Simulation summary

La2MgPtO6 (P21/c) by r2SCAN shifted to the HSE06 gap → refractive index at 589 nm at 58° to the c axis 2.22, refractive index n_b at 589 nm 2.23, index of refraction at 589 nm along a principal axis tilted 23° from a 2.24